Calculated properties

At the r2SCAN level, KFeAlH6 [P312] (temperature: 450, phases: crystal) shows a crystal volume V at T = 450 K from ab initio MD of 10.56 Å³/atom.